First-principles data

When the potassium calcium chloride KCaCl3 (#62) (ion: Cl, by: vacancy, directions: 3) is calculated with a search for hops corrected in HSE06 (with a learned potential, which alone relaxed some or all structures), the E_m(V_Cl) for 3D percolation (HSE06) is 0.42 eV.